DFT results

Calculations on MgAgAs-type ErPdSb (temp. 600 K) with r²SCAN yield a frequency below which phonons contribute 50% of κL in 100 nm grains of 69 cm-1 and a frequency below which phonons contribute 90% of κL in 100 nm grains of 122 cm-1. With r²SCAN+rVV10, we obtain for gamma-palladous chloride (temp. 600 K) a frequency below which phonons contribute 50% of κL in 100 nm grains of 63 cm-1 and a frequency below which phonons contribute 90% of κL in 100 nm grains of 156 cm-1. With r²SCAN, we obtain for monoclinic IrPTe [No. 14] (temp. 300 K) a frequency below which phonons contribute 50% of κL in 100 nm grains of 100 cm-1 and a frequency below which phonons contribute 90% of κL in 100 nm grains of 145 cm-1. Calculations on Ba3Sr2CaO6 [C2/m] (at 300 K) with r²SCAN yield a frequency below which phonons contribute 50% of κL in 100 nm grains of 66 cm-1 and a frequency below which phonons contribute 90% of κL in 100 nm grains of 306 cm-1. With r²SCAN, we obtain for Sr3TbRhO6 [R-3c] (at 600 K) a frequency below which phonons contribute 50% of κL in 100 nm grains of 77 cm-1 and a frequency below which phonons contribute 90% of κL in 100 nm grains of 203 cm-1. Calculations on trigonal Li2CeP2 (lithium cerium phosphide) [No. 164] (temp. 300 K) with r²SCAN yield a frequency below which phonons contribute 50% of κL in 100 nm grains of 88 cm-1 and a frequency below which phonons contribute 90% of κL in 100 nm grains of 220 cm-1. With r²SCAN+rVV10, we obtain for monoclinic Cd2Sn2SbP3 [No. 5] (temp. 600 K) a frequency below which phonons contribute 50% of κL in 100 nm grains of 42 cm-1 and a frequency below which phonons contribute 90% of κL in 100 nm grains of 105 cm-1. With r²SCAN, we obtain for monoclinic YMoN3 (yttrium molybdenum nitride) [No. 15] (temp. 300 K) a frequency below which phonons contribute 50% of κL in 100 nm grains of 75 cm-1 and a frequency below which phonons contribute 90% of κL in 100 nm grains of 194 cm-1. With r²SCAN, we obtain for Na3POS3 [Cmc21] (at 300 K) a frequency below which phonons contribute 50% of κL in 100 nm grains of 47 cm-1 and a frequency below which phonons contribute 90% of κL in 100 nm grains of 538 cm-1. With r²SCAN+rVV10, we obtain for β-cuprous tetrachloroaluminate (temp. 300 K) a frequency below which phonons contribute 50% of κL in 100 nm grains of 26 cm-1 and a frequency below which phonons contribute 90% of κL in 100 nm grains of 49 cm-1. With r²SCAN, we obtain for ZnScGaO4 [Imma] (at 300 K) a frequency below which phonons contribute 50% of κL in 100 nm grains of 91 cm-1 and a frequency below which phonons contribute 90% of κL in 100 nm grains of 252 cm-1. Calculations on orthorhombic ZnFeF4 (zinc iron fluoride) [No. 65] (temp. 300 K) with r²SCAN+U yield a frequency below which phonons contribute 50% of κL in 100 nm grains of 95 cm-1 and a frequency below which phonons contribute 90% of κL in 100 nm grains of 225 cm-1.